Computed values

Formula; System; Functional; Remark; C_Q (e²qQ/h) of ⁶⁷Zn [MHz]; Quadrupole asymmetry parameter η
reduced-density amorphous InGaZnO4 (ρ = 5.53 g cm⁻³); "Zn atom (neighbours O at 1.99, 1.99 and 2.03 Å; H at 1.76 Å; nearest metal Ga at 2.89 Å; 1.76 Å from the defect) at an O vacancy holding one H (charge +1; as H on metal; the missing O was bonded to 3 In and 1 Zn; nearest metals In at 1.8 Å, In at 2.5 Å, In at 2.8 Å, In at 2.9 Å and Zn at 3.0 Å)"; LAK on r2SCAN geometries; "such values missed their lab check; a learned potential made the glass"; 27.3; 0.49